Simulation summary

At the DFT-PBE level, Br₄CCd₄ (No. 139) shows an a of 4.979 angstrom, a unit cell dimension c of 16.33 angstrom, a crystallographic density Dx of 6.410 g/cm^3 and an average nearest-neighbor distance ⟨dNN⟩ of 2.692 angstrom.
According to DFT-PBE, As₂Ba₂Fe (No. 72) has an a of 6.991 angstrom, a lattice constant b of 13.56 angstrom and a unit cell dimension c of 6.338 angstrom.
According to rev-vdW-DF2, AlB₂N₃ (No. 8) (under 6 GPa pressure) has an a of 4.621 angstrom, a lattice constant b of 7.907 angstrom, a unit cell dimension c of 3.119 angstrom, a crystallographic density Dx of 2.898 g/cm^3, an average nearest-neighbor distance ⟨dNN⟩ of 1.513 angstrom and a minimum distance from Al to its nearest neighbors of 1.824 angstrom.
At the DFT-PBEsol level, CdCrSe₂ (No. 160) (+2% uniaxial deformation along [112̄0]) shows an a of 4.144 angstrom, a unit cell dimension c of 20.42 angstrom, a crystallographic density Dx of 5.212 g/cm^3, an average nearest-neighbor distance ⟨dNN⟩ of 2.517 angstrom, a minimum distance from Cd to its nearest neighbors of 2.616 angstrom and a maximum distance from Cd to its first-shell neighbors of 2.645 angstrom.